Calculated properties

r2SCAN+U predicts that CsRbFe2O4 (P21) has a heat of formation of -1.78 eV/atom.